Calculated properties

According to r2SCAN, a recoiling Al atom in AlN (space group P6₃mc) (wurtzite structure, bonded to 4 N, 192-atom cell at 0 K, kicked along [-0.7 1 -0.3 0.12], 50° from pointing at a bonded neighbour, on a line that passes 0.8 Å from the Al atom 3.0 Å ahead, one trajectory after a recoil of 39.1 eV) (remark: not checked against measurements) has a potential energy over the perfect crystal's (at the trajectory's highest frame) of 29.25 eV.

At the r2SCAN level, an O atom (bonded to 1 In, 1 Ga and 1 Zn; to 1 In and 3 Zn without the defect; 1.64 Å from the defect) at an O vacancy holding one H (charge +1; as H on metal; the missing O was bonded to 1 In, 1 Ga and 1 Zn; nearest metals In at 1.7 Å, Ga at 2.1 Å, Zn at 2.2 Å, Zn at 2.8 Å and Ga at 3.0 Å) in amorphous InGaZnO₄ generated with a cooling rate of 3 K/ps (remark: such values missed their lab check; a learned potential made the glass) shows a quadrupole coupling C_Q of ¹⁷O of 5.07 MHz and a field-gradient asymmetry η of 0.72.

At the r²SCAN+rVV10 level, lone niobium atom on a free-standing one-layer 1H-MoSe₂ membrane with a small pore of two neighbouring missing Se columns (TS for passing through the sheet) shows a distance from the sheet's mid-plane of 0.83 Å, a Bader charge of Nb of 1.01 e, a Hirshfeld moment of Nb of 0.01 μB, a net spin moment of 1 μB, a shortest Nb-Mo distance of 2.44 Å and a shortest Nb-Se distance of 2.62 Å.

According to HSE06-D3(BJ)//r²SCAN+rVV10, a neutral Sn atom on Ge's site in clean Ge(001)-(2×1) surface (periodic surface cell, 1.28 nm²) (remark: r2SCAN+rVV10 missed its lab check) has a segregation energy from the ninth atomic layer to the top atomic layer (negative if favourable) of -0.44 eV, a segregation energy from the ninth atomic layer to the second atomic layer (negative if favourable) of -0.18 eV, a segregation energy from the ninth atomic layer to the third atomic layer (between the dimer rows) (negative if favourable) of -0.21 eV, a segregation energy from the ninth atomic layer to the fourth atomic layer (between the dimer rows) (negative if favourable) of -0.14 eV, a segregation energy from the ninth atomic layer to the fourth atomic layer (under a dimer row) (negative if favourable) of 0.07 eV and a segregation energy from the ninth atomic layer to the sixth atomic layer (negative if favourable) of -0.01 eV.

According to rev-vdW-DF2, MoF₆/RuAl(110), clean surface (not dissociated, surface concentration 1.00E14 cm-2) (remark: the same calculation in r2SCAN+rVV10 missed its lab check; partly dissociated, with a bond stretched by over 18%; at best metastable, as a reacted form is lower in r2SCAN+rVV10) has an adsorption energy (negative if bound) of -2.78 eV.

According to rev-vdW-DF2, the band of the antisymmetric C-H stretch of CH2 bonded to C and Si (mixed with the antisymmetric C-H stretch of CH2 bonded to two C; one mode per cell) at the reacting site after the step O-H* + Si(nPr)Cl3 → O-Si(nPr)Cl2* + HCl on SiO₂ (amorphous, surface OH: 4.1 nm⁻²) (supercell cross-section 1.5 nm²) (remark: not checked against measurements; one small patch, and a learned potential made the glass; the product may have lower forms) has an infrared intensity (per cell, field normal to the surface) of 5.3 km/mol.

According to r2SCAN, a substitutional Mg dopant (Mg_Ti) in hexagonal close-packed Ti (remark: the same calculation in PBEsol missed its lab check) has a lowest principal value of the elastic dipole (positive if it expands the crystal) of 1.6 eV, a middle principal value of the elastic dipole (positive if it expands the crystal) of 1.6 eV and a highest principal value of the elastic dipole (positive if it expands the crystal) of 2.7 eV.

According to DD-r²SCAN, Ge on C's site next to a vacancy of C in C (space group Fd-3m) (in its lowest form at each charge) has a lowest principal value of the elastic dipole (positive if it expands the crystal) (charge -1, Fermi level at the valence band top) of -15.8 eV, a middle principal value of the elastic dipole (positive if it expands the crystal) (charge -1, Fermi level at the valence band top) of 28.3 eV and a highest principal value of the elastic dipole (positive if it expands the crystal) (charge -1, Fermi level at the valence band top) of 34.6 eV.

At the BEEF-vdW on rev-vdW-DF2 geometries level, an ordered monolayer of the thiol C8H18S (R-SH → RS* + ½ H2, R = octyl) on clean platinum (111) surface (4.28 molecules/nm², 2 per cell) (remark: not checked against measurements) shows a reaction energy per molecule (from the uncoated surface and the gas, negative if favourable) of -1.55 eV and a work function of the uncoated surface of 5.92 eV.

According to r²SCAN+rVV10//rev-vdW-DF2, the reaction cyclo[C(CH3)N(CH3)SiN(CH3)]* → SiN(C(CH3)(NCH3))(CH3)* on Ru(10-11) (remark: the same calculation in rev-vdW-DF2 missed its lab check) has an activation barrier from the adsorbed reactant of 0.18 eV.

According to ωB97M-V//ωB97X-D3(BJ), gaseous AuF (name: gold monofluoride) has a Au 5d share of the orbital emptied by vertical ionization of 45 %, a F 2p share of the orbital emptied by vertical ionization of 29 %, a Au 6s share of the orbital emptied by vertical ionization of 24 % and a root-mean-square radius of the orbital emptied by vertical ionization of 1.4 Å.

According to r2SCAN, a free-standing 2.87 nm thick (100) film of NiSi₂ (space group Fm3̄m) (21-layer slab, Si-terminated on both sides) has a relaxed interlayer spacing (layers 1 and 2 from the top) of 1.498 Å, a relaxed interlayer spacing (layers 2 and 3 from the top) of 1.246 Å and a relaxed interlayer spacing (layers 3 and 4 from the top) of 1.351 Å.

At the PBE0-D3(BJ)/SMD//B3LYP-D4 with no outer waters and a literature proton hydration energy level, the aqueous acid–base equilibrium [YF₃(H₂O)₄] ⇌ [YF₃(OH)(H₂O)₂]⁻ + H⁺ + H₂O (remark: the same calculation in ωB97M-V/SMD missed its lab check; the method's mean absolute error on like measurements is 4.1 log units) shows a pKa at 25 °C of 12.0.

At the r2SCAN level, La-doped wurtzite Zn₀.₆₇Mg₀.₃₃O with La on 12.5% of cation sites and charge-compensating vacancies on 6.25% of cation sites (no applied stress, one SQS realization with cell contents Zn₂₃Mg₁₆La₆O₄₈, uniformly poled (one domain)) (remark: not checked against measurements) shows an elastic constant C11 of 149 GPa, an elastic constant C12 of 86 GPa, an elastic constant C13 of 76 GPa, an elastic constant C33 of 155 GPa and an elastic constant C44 of 36 GPa.

At the r²SCAN-D4//ωB97X-D3(BJ) level, the gas-phase ion-pair formation e⁻ + Co(CO)(NO)(SMe2) → Co(CO)(NO)⁻ + Me2S⁺ + e⁻ (remark: not checked against measurements) shows a thermochemical threshold energy at 0 K of 8.34 eV.

According to RPBE ΔSCF on r²SCAN+rVV10 geometries, a C atom (in CH3; bonded to 3 H, and to Ta of the surface; one of 2 alike) of reacted InMe3 (split into CH3In (on Ta) and 2 × CH3 (on Ta)) on bare cubic TaN(100), distorted (coverage 0.65 per nm²) (remark: its lab check passed, but had no case like this; the thin slab distorts; the surface is metastable, as it has a lower form; the slab is probably too thin, so it may be 0.4 eV off; other products may be lower) has a core-level C 1s binding energy (from the Fermi level, calibrated to one measured line) of 283.73 eV.

At the B3LYP-D4/C-PCM level, the first intermediate of Si–O bond scission in Si(OSiH₃)₃-OH (SiO₂ cluster model) by H₃PO₄ in water (3 further explicit waters, etchant at 1 mol/L, associative path; at this point: adduct) shows a Si-O distance (bond to the leaving group) of 1.680 Å.

At the PBEsol level, Ni on Ga's site in wurtzite GaN (space group P63mc) (neutral, 3 unpaired electrons) shows a distance from Ni to N (the 4 nearest N) of 1.94 Å and a stretching force constant between Ni and N (the 4 nearest N) of 5.9 eV/Å².

At the HSE06 level, (Ca, Ti)-codoped w-AlN with Ca on 12.5% and Ti on 12.5% of cation sites (stress-free, Al₃₆Ca₆Ti₆N₄₈ SQS supercell, one configuration) shows a longitudinal sound speed along c at open circuit of 9.40 km/s.

At the r²SCAN+rVV10 level, the reaction Si-H* + SiMe3(NEt2) → Si-SiMe3* + HNEt2 (ligand exchange on a hydrogen-ended surface) on Si(100)-(2×1), with one H on each dimer atom (1.18 nm² cell) (remark: not checked against measurements) shows an adsorption energy before reaction (negative if bound) of -0.55 eV, a reaction energy (from the separated reactants to the separated products) of 0.05 eV, a reaction energy (from the separated reactants to the adsorbed products, before desorption) of -0.27 eV and a desorption energy of the gaseous product of 0.32 eV.

At the transition-state theory on RPBE level, a lone Ru adatom on the Sn-alloyed Co(0001) surface, with Sn in 25% of top-layer sites (remark: not checked against measurements; the added element's arrangement is assumed; the prefactor is assumed, and may be tenfold off) shows a rate per path of exchange with a surface atom (25 °C) of 4.6e-10 s⁻¹, a rate per path of exchange with a surface atom (100 °C) of 1e-05 s⁻¹, a rate per path of exchange with a surface atom (250 °C) of 0.92 s⁻¹ and a rate per path of exchange with a surface atom (400 °C) of 520 s⁻¹.

At the HSE06 level, a C dangling bond (backed by three Si, a C adatom over a second-layer C) near the interface of SiO2 on the polar faces of 4H-SiC (0.4 Å into a-SiO₂ from interface 1, SiO₂/4H-SiC(0001) (Si face)) (remark: one site in one model) shows a net spin moment (charge state +1) of 0.00 μB, a length of the C atom's shortest bond, to C (charge state +1) of 1.674 Å and an intrinsic atomic orbital (IAO) charge of the C atom (charge state +1) of -0.64 e.

At the transition-state theory on optB88-vdW//r²SCAN+rVV10 level, tricarbonyl(trimethylenemethane)ruthenium adsorbed on a full inhibitor layer of acetic acid (bound by AcOH + OH* → C2H3O2* + H2O; 4.1 per nm²), less one molecule per cell, on amorphous TiO2 with 4.1 OH per nm² (1.46 nm² cell) (remark: not checked against measurements; one patch of a glass that a learned potential made; with estimated vibrations) shows a Arrhenius activation energy of molecular desorption (250 °C) of 0.86 eV, a log10 of the rate constant of molecular desorption in s⁻¹ (150 °C) of 7.3, a log10 of the rate constant of molecular desorption in s⁻¹ (250 °C) of 9.2 and a log10 of the rate constant of molecular desorption in s⁻¹ (350 °C) of 10.6.

At the ωB97M-V//ωB97X-D3(BJ) level, the gas-phase dissociation NbOF3⁺ → NbF3⁺ + O (remark: not checked against measurements) shows a dissociation energy at 0 K of 3.79 eV.